First-principles data

CdIn4As4Te (space group P-3m1) by r2SCAN+rVV10 → density 5.62 g/cm³, cohesive energy 2.95 eV/atom, states at Fermi level 0.216 per eV per atom
GePSe (space group No. 52) by r2SCAN+rVV10 → density 4.14 g/cm³, energy above competing phases -9 meV/atom, cohesive energy 3.61 eV/atom
lanthanum oxycyanamide (La2O2(CN2)) (space group No. 64) by DFT-r2SCAN → density 5.61 g/cm³, energy above competing phases -65 meV/atom, cohesive energy 6.72 eV/atom
Tm2Te2Se (space group No. 166) by DFT-r2SCAN → density 7.00 g/cm³, energy above competing phases 105 meV/atom
WPt3 (space group R-3m) by DFT-r2SCAN → density 20.72 g/cm³, energy above competing phases 164 meV/atom, cohesive energy 6.37 eV/atom, states at Fermi level 0.92 per eV per atom
baria (BaO) (space group No. 216) by DFT-r2SCAN → density 4.90 g/cm³, cohesive energy 5.10 eV/atom [experiment: BaO (Fm-3m): cohesive energy = 983 kJ/mol (298.15 K, enthalpy of atomisation at 298 K); BaO (rock salt, Fm-3m): density = 5.992 g/cm³ (298 K, X-ray density)]
Ba13W10O39 (space group No. 166) by DFT-r2SCAN → density 8.19 g/cm³, energy above competing phases 44 meV/atom, cohesive energy 6.31 eV/atom, states at Fermi level 0.12 per eV per atom
beta′-molybdic anhydride by r2SCAN+U → density 4.47 g/cm³, energy above competing phases -37 meV/atom [experiment: MoO3 (molybdite, Pnma): density = 4.71 g/cm³ (299 K, X-ray density)]
CsNi25Sn5Te10 (space group No. 83) by r2SCAN+rVV10 → density 6.75 g/cm³, energy above competing phases 158 meV/atom, cohesive energy 4.14 eV/atom, states at Fermi level 0.49 per eV per atom
WMoO6 (space group No. 31) by r2SCAN+U → density 5.82 g/cm³, energy above competing phases 3 meV/atom
CuAl2O3(OH) (space group No. 8) by r2SCAN+D4 → density 4.23 g/cm³, energy above competing phases 107 meV/atom
PaB2 (space group No. 191) by DFT-r2SCAN → density 11.69 g/cm³, energy above competing phases -125 meV/atom, cohesive energy 6.94 eV/atom, states at Fermi level 0.49 per eV per atom
MgCdFe15Ge7O32 (space group R3m) by r2SCAN+U → density 5.46 g/cm³, energy above competing phases 21 meV/atom
Cs12Ag5BiAuTa5Te20Se4 (space group No. 5) by DFT-r2SCAN → density 5.24 g/cm³, energy above competing phases 52 meV/atom, cohesive energy 3.38 eV/atom
GaAl3Te4 (space group No. 156) by r2SCAN+rVV10 → density 4.42 g/cm³, energy above competing phases 4 meV/atom, cohesive energy 3.47 eV/atom
TiZnSb (space group No. 129) by DFT-r2SCAN → density 6.82 g/cm³, energy above competing phases -27 meV/atom, cohesive energy 3.31 eV/atom, states at Fermi level 0.40 per eV per atom